Calculated properties

Q: What does r2SCAN with HSE06 band edges give for a molybdenum antisite on the aluminum site in orthorhombic Al₂Mo₃O₁₂?
A: The charge-state transition level (+2/+3) referenced to the VBM is 1.23 eV, the charge-state transition level (+2/+3) under the CBM is 4.05 eV, the charge-state transition level (+1/+2) referenced to the VBM is 2.10 eV, the charge-state transition level (+1/+2) under the CBM is 3.18 eV, the charge-state transition level (0/+1) referenced to the VBM is 2.92 eV and the charge-state transition level (0/+1) under the CBM is 2.36 eV.

Q: What does CCSD(T) embedded in RPA+ give for H migration by the interstitial mechanism in BeO (wurtzite, charge +1) (remark: this method missed its lab check)?
A: The hopping barrier within the (0 0 1) plane is 0.77 eV.

Task: estimate the r2SCAN with HSE06 band edges result for a lithium-on-mercury substitution in Cu2 Hg1 In2 S5 in Cm.
Answer: charge-state transition level (-1/0) referenced to the VBM 0.41 eV and charge-state transition level (-1/0) under the CBM 0.33 eV

Q: What does HSE06 give for a tin-on-indium substitution in Ba1 In2 O4 in P2₁/c (site 4e at 0.08 0.24 0.19)?
A: The charge-state transition level (0/+1) referenced to the VBM is 2.78 eV and the charge-state transition level (0/+1) under the CBM is 0.00 eV.